Computed values

F6 Mn1 Mo1 (space group #2) was studied in r2SCAN+U, where its net moment equals 0.0 μB per atom.
Ti2Mn2Ir2GaAl (space group C222) was studied in r2SCAN meta-GGA, where its net moment equals 0.0 μB per atom.
Within r2SCAN+U, C1 Cr1 K1 O7 P1 (space group #4) is found to have a net moment of 0.2 μB per atom.
Within r2SCAN meta-GGA, Mn1 Na1 S3 Ti1 (space group #2) is found to have a net moment of 0.0 μB per atom.
Within r2SCAN meta-GGA, Eu2Mo3O12 (space group C2/c) is found to have a net moment of 0.7 μB per atom.
Within r2SCAN meta-GGA, Li6CdF12 (space group R-3) is found to have a net moment of 0.2 μB per atom.
Pa1 Rb3 Sc3 Te8 (space group #166) was studied in r2SCAN+rVV10, where its net moment equals 0.1 μB per atom.
Mn1 O4 Yb1 (space group #141) was studied in r2SCAN+U, where its net moment equals 0.2 μB per atom.
Within r2SCAN meta-GGA, Ni1 Rh3 (space group #123) is found to have a net moment of 0.0 μB per atom.
Al1 In3 Ti12 (space group #123) was studied in r2SCAN meta-GGA, where its net moment equals 1.1 μB per atom.
Cr1 Pt14 Zr1 (space group #123) was studied in r2SCAN meta-GGA, where its net moment equals 0.0 μB per atom.
Within r2SCAN meta-GGA, Cr6 Ta1 V5 (space group #65) is found to have a net moment of 0.4 μB per atom.
Within r2SCAN+U+rVV10, Br6 Mn1 Pb2 (space group #12) is found to have a net moment of 0.0 μB per atom.
Br8 Ce1 Na1 Sn2 (space group #10) was studied in r2SCAN+U, where its net moment equals 0.1 μB per atom.
Co1 Nb1 Ni4 (space group #216) was studied in r2SCAN meta-GGA, where its net moment equals 0.4 μB per atom.
Within r2SCAN meta-GGA, Mn1 Pt4 Si3 Sr2 (space group #115) is found to have a net moment of 0.0 μB per atom.